Calculated properties

Q: What does BLYP give for GaNiSrGe2 in I4mm, #107?
A: The density of states within about 0.2 eV of the Fermi level is 0.366 states/eV per atom.